When CdMnSe2 (R-3m) is calculated with DFT (PBEsol), the cell volume per atom is 20.6 Å³/atom.